When Cu2SiSr [Cmcm, No. 63] is calculated with r2SCAN meta-GGA, the reflectance at 450 nm is 52 %, the reflectance at 550 nm is 47 %, the reflectance at 633 nm is 52 % and the reflectance at 650 nm is 51 %. We ran r2SCAN meta-GGA on Ca2In3Sn4 [C2/m, No. 12] and found that its reflectance at 450 nm is 76 %, its reflectance at 550 nm is 76 %, its reflectance at 633 nm is 76 % and its reflectance at 650 nm is 76 %. We ran r2SCAN meta-GGA on thallic oxide (Tl2O3) [R-3c, No. 167] and found that its reflectance at 450 nm is 21 %, its reflectance at 550 nm is 21 %, its reflectance at 633 nm is 21 % and its reflectance at 650 nm is 21 %. We ran r2SCAN+rVV10 on C8H7Cl4N2O2 [P21/m, No. 11] and found that its reflectance at 450 nm is 15 %, its reflectance at 550 nm is 13 %, its reflectance at 633 nm is 11 % and its reflectance at 650 nm is 10 %. When IrMgSrZn2 [P4/mmm, No. 123] is calculated with r2SCAN meta-GGA, the reflectance at 450 nm is 35 %, the reflectance at 550 nm is 31 %, the reflectance at 633 nm is 28 % and the reflectance at 650 nm is 28 %. When CuLa2Pt4Si3 [P-4m2, No. 115] is calculated with r2SCAN meta-GGA, the reflectance at 450 nm is 46 %, the reflectance at 550 nm is 45 %, the reflectance at 633 nm is 48 % and the reflectance at 650 nm is 48 %. We ran r2SCAN meta-GGA on H4Hg3Sn [P-1, No. 2] and found that its reflectance at 450 nm is 57 %, its reflectance at 550 nm is 55 %, its reflectance at 633 nm is 72 % and its reflectance at 650 nm is 73 %. When Ag2Ca3Si4 [C2/m, No. 12] is calculated with r2SCAN meta-GGA, the reflectance at 450 nm is 42 %, the reflectance at 550 nm is 40 %, the reflectance at 633 nm is 41 % and the reflectance at 650 nm is 41 %. When Ti2CuZn5 [I4/mmm] is calculated with r2SCAN meta-GGA, the reflectance at 450 nm is 52 %, the reflectance at 550 nm is 54 %, the reflectance at 633 nm is 51 % and the reflectance at 650 nm is 50 %. When Co3Ga4Mn [P4/mmm, No. 123] is calculated with r2SCAN meta-GGA, the reflectance at 450 nm is 43 %, the reflectance at 550 nm is 48 %, the reflectance at 633 nm is 48 % and the reflectance at 650 nm is 48 %. We ran r2SCAN meta-GGA on Ca2MgCu3Ga4 [P-4m2] and found that its reflectance at 450 nm is 48 %, its reflectance at 550 nm is 77 %, its reflectance at 633 nm is 77 % and its reflectance at 650 nm is 76 %. When D019 Ni3Zr is calculated with r2SCAN meta-GGA, the reflectance at 450 nm is 62 %, the reflectance at 550 nm is 60 %, the reflectance at 633 nm is 61 % and the reflectance at 650 nm is 61 %. We ran r2SCAN+rVV10 on AlSeSn [R-3m, No. 166] and found that its reflectance at 450 nm is 31 %, its reflectance at 550 nm is 29 %, its reflectance at 633 nm is 28 % and its reflectance at 650 nm is 27 %. When AgNbZn6 [P4/mmm, No. 123] is calculated with r2SCAN meta-GGA, the reflectance at 450 nm is 52 %, the reflectance at 550 nm is 52 %, the reflectance at 633 nm is 50 % and the reflectance at 650 nm is 50 %. When V2Fe3Zn [P4/mmm] is calculated with r2SCAN meta-GGA, the reflectance at 450 nm is 52 %, the reflectance at 550 nm is 57 %, the reflectance at 633 nm is 59 % and the reflectance at 650 nm is 60 %. When CuHf2Mo [Fm-3m, No. 225] is calculated with r2SCAN meta-GGA, the reflectance at 450 nm is 44 %, the reflectance at 550 nm is 61 %, the reflectance at 633 nm is 62 % and the reflectance at 650 nm is 63 %. We ran r2SCAN meta-GGA on NiPd6Ta2 [P42/mnm, No. 136] and found that its reflectance at 450 nm is 57 %, its reflectance at 550 nm is 56 %, its reflectance at 633 nm is 55 % and its reflectance at 650 nm is 55 %. We ran r2SCAN meta-GGA on Ba2AlNpS6 [Fm-3m] and found that its reflectance at 450 nm is 24 %, its reflectance at 550 nm is 24 %, its reflectance at 633 nm is 21 % and its reflectance at 650 nm is 21 %. We ran r2SCAN meta-GGA on Al3Ca2GaIr2 [Cm, No. 8] and found that its reflectance at 450 nm is 43 %, its reflectance at 550 nm is 52 %, its reflectance at 633 nm is 62 % and its reflectance at 650 nm is 62 %. When C2PtTi3 [P63/mmc, No. 194] is calculated with r2SCAN meta-GGA, the reflectance at 450 nm is 43 %, the reflectance at 550 nm is 52 %, the reflectance at 633 nm is 56 % and the reflectance at 650 nm is 55 %. We ran r2SCAN meta-GGA on CuScZrSe4 [Imma] and found that its reflectance at 450 nm is 33 %, its reflectance at 550 nm is 45 %, its reflectance at 633 nm is 41 % and its reflectance at 650 nm is 42 %. We ran r2SCAN meta-GGA on C2Hf4Zn [Cmcm, No. 63] and found that its reflectance at 450 nm is 40 %, its reflectance at 550 nm is 38 %, its reflectance at 633 nm is 43 % and its reflectance at 650 nm is 44 %. We ran r2SCAN meta-GGA on Ga6Ge5 [R-3c, No. 167] and found that its reflectance at 450 nm is 66 %, its reflectance at 550 nm is 64 %, its reflectance at 633 nm is 65 % and its reflectance at 650 nm is 65 %. We ran r2SCAN meta-GGA on Au2LaZn [Pnma, No. 62] and found that its reflectance at 450 nm is 51 %, its reflectance at 550 nm is 58 %, its reflectance at 633 nm is 60 % and its reflectance at 650 nm is 61 %. When Al8NiZr2 [P4/mmm, No. 123] is calculated with r2SCAN meta-GGA, the reflectance at 450 nm is 51 %, the reflectance at 550 nm is 50 %, the reflectance at 633 nm is 48 % and the reflectance at 650 nm is 48 %. When AgIr2Sc3 [P4/mmm, No. 123] is calculated with r2SCAN meta-GGA, the reflectance at 450 nm is 34 %, the reflectance at 550 nm is 47 %, the reflectance at 633 nm is 58 % and the reflectance at 650 nm is 59 %. We ran r2SCAN meta-GGA on B4Ir4Pd [P-1, No. 2] and found that its reflectance at 450 nm is 43 %, its reflectance at 550 nm is 46 %, its reflectance at 633 nm is 47 % and its reflectance at 650 nm is 47 %. We ran r2SCAN meta-GGA on BaNi2Sn2 [P4/nmm, No. 129] and found that its reflectance at 450 nm is 37 %, its reflectance at 550 nm is 44 %, its reflectance at 633 nm is 53 % and its reflectance at 650 nm is 54 %. We ran r2SCAN meta-GGA on InNb3 [Cmcm, No. 63] and found that its reflectance at 450 nm is 54 %, its reflectance at 550 nm is 55 %, its reflectance at 633 nm is 58 % and its reflectance at 650 nm is 58 %. When Ti2FeCoPt2Al2 [P-4m2] is calculated with r2SCAN meta-GGA, the reflectance at 450 nm is 50 %, the reflectance at 550 nm is 48 %, the reflectance at 633 nm is 46 % and the reflectance at 650 nm is 47 %. When MnMoTa2 [Pmma, No. 51] is calculated with r2SCAN meta-GGA, the reflectance at 450 nm is 57 %, the reflectance at 550 nm is 58 %, the reflectance at 633 nm is 56 % and the reflectance at 650 nm is 56 %. When IrSiZn2 [P63/mmc, No. 194] is calculated with r2SCAN meta-GGA, the reflectance at 450 nm is 41 %, the reflectance at 550 nm is 42 %, the reflectance at 633 nm is 41 % and the reflectance at 650 nm is 39 %.